r²SCAN predicts that K3CuTe2 (potassium copper telluride) in R32 has a volume per atom of 41 Å^3/atom.
r2SCAN+D4 predicts that Y2GeI2 in R-3m has an E_exf of 9.8 meV/Å², a monolayer ionization potential of 4.73 eV, an areal magnetization of an isolated monolayer of 0 μB per nm², a calculated smallest direct bandgap minus fundamental bandgap of an isolated layer of 0.39 eV and a calculated ΔEg (free-standing 1L − bulk) of 0.04 eV.